Simulation summary

Pt3Au (R-3m) | r2SCAN | net magnetic moment: 0.00 μB per atom
MnMo (Pm-3m) | r2SCAN | net magnetic moment: 0.71 μB per atom
orthorhombic Cu5CsS3 | r2SCAN+rVV10 | net magnetic moment: 0.00 μB per atom
Ni4CoO4(PO4) (I-4m2) | r2SCAN | net magnetic moment: 0.29 μB per atom
U2N2Se (P-3m1) | PBE | net magnetic moment: 0.79 μB per atom
La2Ta4O13 (I4/mmm) | r2SCAN | net magnetic moment: 0.00 μB per atom
CsCl-type MgPd (Pm-3m) | r2SCAN | net magnetic moment: 0.00 μB per atom
CoK3S3 (C2/m) | PBE | net magnetic moment: 0.00 μB per atom
K2Ga3 (I4/mmm) | r2SCAN+rVV10 | net magnetic moment: 0.00 μB per atom
Tl4Ir4Ba3 (I-43m) | r2SCAN | net magnetic moment: 0.00 μB per atom
Pt3Nd3Sb4 (I-43d) | r2SCAN+rVV10 (remark: 4f moments left out) | net magnetic moment: 0.00 μB per atom
Ba3H5Cl (R3m) | r2SCAN+rVV10 | net magnetic moment: 0.00 μB per atom